DFT results

tetragonal TiSrO3, Sr vacancy, net spin 1 μB at charge -1 and 0 μB at charge -2
functional: DD-r2SCAN
remark: one charge is never the lowest (negative U); depends on the cell's size; may include a distortion of the host itself; such values missed their lab check
vertical luminescence energy for conduction-band electron capture, initial defect charge -1: 1.80 eV
vertical hole photoionization energy of the defect in charge state -1: 1.96 eV

an extra C atom in amorphous Ru72B28, in one cell, at the most stable site, with nearby atoms Ru 1.97, Ru 2.00, Ru 2.03, Ru 2.03, Ru 2.11 Å away
functional: r2SCAN
remark: a most stable site has a host atom moved to another place, and a lower one may have been missed; a learned potential made the glass
net Bader charge of the carbon atom: -0.72 e
approximate partial atomic volume of carbon: 6.8 Å^3
max. host atom displacement (B moves most): 2.40 Å

bare cubic TaN(100), distorted, Si atom (bonded to 3 H and Si, and to N of the surface) of intact adsorbed Si2H6, coverage 0.65 per nm²
functional: r2SCAN ΔSCF on r2SCAN+rVV10 geometries
remark: its lab check passed, but had no case like this; the thin slab distorts; the surface is metastable, as it has a lower form; the slab is probably too thin, so it may be 0.4 eV off; at best metastable, as a reacted form is lower
Si 2p3/2 binding energy (referenced to the Fermi level, calibrated to one measured line): 101.28 eV

m-HfO2, Nb-Y pair (Nb_Hf–Y_Hf), charge 0, atom: Y with 7 O at 2.15 to 2.33 Å, part of the defect
functional: r2SCAN ΔSCF
remark: such values missed their lab check, which had only other elements
Y 3d BE shift referenced to the yttrium-on-hafnium defect with charge -1: 0.34 eV
initial-state Y 3d binding-energy shift with respect to the Y_Hf defect with charge -1: 0.35 eV
final-state relaxation contribution to the Y 3d BE shift (reference: Y on the Hf sublattice at charge -1): -0.01 eV

cubic BAs in F-43m, Bi at the B position, net spin 0 μB at charge +2 and 1 μB at charge +1
functional: r2SCAN
remark: such values missed their lab check
FWHM at 0 K of the luminescence from electron capture by a centre of charge +2: 0.12 eV
emission FWHM at 0 K for hole capture in charge state +1: 0.12 eV

nucleophilic cleavage by F⁻ of the Si–N bond in the SiF3-NHSiH3 cluster model of Si3N4 in aqueous media, 6 further explicit waters, etchant at 1 mol/L, associative path
functional: B3LYP-D4/C-PCM
remark: this method missed its lab check; another path, with a much lower barrier, may be taken instead; ωB97M-V's Si-N barriers are far below those from measured etch rates
ΔG(lower → upper point) at T = 25 °C using the barrier-determining pair from ωB97M-V: 33.0 kJ/mol

substitutional N on the O site in amorphous Ga-Zn-O (Ga:Zn = 5:1), at an O site originally bonded to Ga at 1.84 Å, Ga at 1.86 Å, Ga at 2.01 Å
functional: HSE06
remark: a learned potential made the glass; not checked against measurements, and a related check on crystals missed; a single hole may be bound too weakly; one site in one model; may include the glass's own relaxation
(0/1-) CTL below the CBM: 1.20 eV
acceptor ionization energy (0/1-): 2.37 eV

3C-SiC in F-43m, H at an interstitial site, net spin 1 μB at charge 0 and 0 μB at charge -1, in a metastable form at charge 0
functional: r2SCAN
remark: one charge is never the lowest (negative U); such energies were too low in their lab check
vertical luminescence energy for conduction-band electron capture, initial defect charge 0: 0.63 eV
vertical photoionization energy for electron emission from charge state -1: 1.51 eV
vertical emission energy for radiative hole capture at charge state -1: 0.21 eV
vertical hole photoionization energy of the defect in charge state 0: 1.10 eV